First-principles data

We ran SOGGA on Ta2Cd (I4/mmm) and found that its elastic constant C44 is 102.3 GPa.
We ran PBEsol on ScY2AlGaN5 (Cm) and found that its volume is 13.8 Å³ per atom.
When monoclinic La$_{3}$Ru$_{2}$Si$_{3}$ (C2/m) (in the La$_{3}$Ru$_{2}$Ge$_{3}$ lattice) is calculated with HSE06, the calculated band gap is 0.00 eV.
We ran r²SCAN on triclinic Cu$_{3}$As$_{2}$O$_{8}$ (P$\bar{1}$) (uniaxial [100] strain of -2.25%, laterally clamped) (remark: not the ground state) and found that its net moment is 0.23 μB per atom.
We ran r²SCAN on monoclinic Sr$_{5}$CaO$_{6}$ (C2/m) and found that its hole mass (harmonic mean over directions) is 0.887 m_e.
When rhombohedral Sr$_{3}$FeRuO$_{8}$ (R3m) is calculated with r²SCAN (remark: doubtful), the density is 4.921 g/cm³, the mean distance to the nearest neighbour is 1.931 Å, the lattice constant a is 5.547 Å, the lattice constant c is 20.82 Å and the mean distance from the Sr site to its first shell of neighbours is 2.705 Å.
We ran MGGAC on Lu2Te3 (R-3m) and found that its mean electron mass is 0.41 electron masses.
When orthorhombic Al$_{4}$B$_{3}$Sb$_{7}$ (Imm2) is calculated with TASK, the calculated band gap is 0.68 eV.
When trigonal HfZr$_{2}$Mn$_{3}$ (P$\bar{3}$m1) (FM state) is calculated with PBEsol, the net moment is 0.33 μB per atom.
When B3NAs2 (P3m1) is calculated with HSE06 (remark: doubtful), the calculated band gap is 0.27 eV.
When monoclinic SrSn$_{2}$ (C2/m) is calculated with r²SCAN, the calculated band gap is 0.00 eV.
We ran PBEsol on trigonal V$_{2}$CoNi$_{2}$Si$_{4}$ (P3m1) and found that its lattice constant a is 3.764 Å, its lattice constant c is 9.692 Å, its density is 5.452 g/cm³ and its mean distance to the nearest neighbour is 2.325 Å.
When cubic CrCo$_{2}$Ge (Fm$\bar{3}$m) (-1.5% (110) biaxial strain) is calculated with MS2, the net moment is 1.00 μB per atom.
When trigonal NbRe$_{2}$Se$_{2}$Te$_{4}$ (P3m1) is calculated with PBEsol, the calculated band gap is 0.00 eV.
We ran PBEsol on vacancy-ordered double perovskite rubidium hexachloroplatinate (under biaxial strain of +1% in the (001) plane) (remark: doubtful) and found that its hole mass (harmonic mean over directions) is 2.581 m_e.
We ran HSE06+D3(BJ) on triclinic C$_{14}$H$_{14}$Cl$_{2}$N$_{2}$OZn (P$\bar{1}$) (at 1 GPa) (remark: doubtful: the cell isn't fully relaxed) and found that its mean electron mass is 5.10 electron masses.
We ran r2SCAN+rVV10 on tetragonal PdNiSi (P4/nmm) and found that its density of states within about 0.2 eV of the Fermi level is 0.129 states/eV per atom.
When tetragonal Rb$_{2}$TeO$_{2}$F$_{4}$ (I4/m) is calculated with PBEsol (remark: doubtful: two programs disagree under PBEsol), the volume is 19.2 Å³ per atom.
We ran LDA on cubic Co$_{3}$CuO (Pm$\bar{3}$m) and found that its density of states within about 0.2 eV of the Fermi level is 1.295 states/eV per atom, its spin polarisation near the Fermi level is -84.19 % and its largest spin moment on one atom is 1.166 μB.
When InGa3Al3Sb7 (R3m) is calculated with HSE06, the calculated smallest direct gap is 0.728 eV.
When monoclinic HgMoO$_{4}$ (P2/c) is calculated with B3PW91, the onset of strong absorption (10 per μm) is 4.024 eV, the reflectance at 589 nm is 17.75 %, the refractive index at 589 nm is 2.456, the extinction coefficient at 589 nm is 0.000, the refractive index at 193 nm is 2.047 and the extinction coefficient at 193 nm is 1.635.
When monoclinic PbTiAs$_{2}$O$_{8}$ (C2/m) is calculated with r²SCAN, the hole mass (harmonic mean over directions) is 1.081 m_e.
When orthorhombic SrZrO$_{3}$ (Pnma) (under biaxial strain of +3% in the (100) plane, other dimensions fixed) is calculated with r²SCAN (remark: doubtful), the hole mass (harmonic mean over directions) is 7.333 m_e.
When tetragonal Ag$_{4}$S$_{3}$ (I4$_{1}$/amd) is calculated with r²SCAN, the density is 5.174 g/cm³, the mean distance to the nearest neighbour is 2.385 Å, the lattice constant a is 7.265 Å, the lattice constant c is 12.83 Å and the mean distance from the Ag site to its first shell of neighbours is 2.424 Å.
We ran WC on Co2Pt (Cmcm) (spins parallel) and found that its largest spin moment on one atom is 1.741 μB.
When LaSF (P4/nmm) (+1% biaxial strain in the (001) plane, other dimensions held) is calculated with PBEsol, the hole mass (harmonic mean over directions) is 1.102 m_e, the energy relative to the unstrained cell is 2.609 meV/atom and the mean in-plane stress, positive in tension is 2.225 GPa.
We ran PBEsol on tetragonal Ga$_{4}$Fe$_{4}$C (I4/mmm) and found that its net moment is 0.35 μB per atom.
We ran SCAN on tetragonal Mg$_{3}$LiAg$_{2}$ (P4/mmm) and found that its calculated band gap is 0.00 eV.
When triclinic Rh$_{4}$Pt$_{6}$NiRu (P$\bar{1}$) is calculated with PET-OMat-S (machine-learned potential) (remark: without LO-TO splitting), the top optical phonon is 217 cm⁻¹.
When orthorhombic Ta$_{2}$SnSe$_{4}$ (Imm2) is calculated with rev-vdW-DF2 (remark: doubtful: it includes the strain energy of another functional's geometry), the energy of formation is -0.68 eV per atom.
When triclinic ZnHg$_{4}$S$_{4}$Se (P1) is calculated with Stillinger-Weber (force field), the shear modulus (Hill average) is 24.38 GPa, the Young's modulus (Hill average) is 65.31 GPa, the Poisson's ratio (Hill average) is 0.339, the longitudinal speed of sound in a polycrystal is 3.717 km/s, the transverse speed of sound in a polycrystal is 1.833 km/s and the elastic Debye temperature is 210.7 K.
We ran LDA on monoclinic Ba$_{2}$SrO$_{3}$ (C2/m) (C2 ordering) and found that its volume is 18.9 Å³ per atom.